DFT results

PBEsol gives TiSi3O8 in P3m1 (biaxially strained by +4.5% in the (10-10) plane) a calculated Eg of 3.76 eV.
Measurements on unstrained BN (hexagonal, P63/mmc) find a band gap of 6.5 eV (approximate). GW (G0W0@PBE) gives h-BN (biaxially strained by -1% in the (0001) plane) a calculated Eg of 5.22 eV.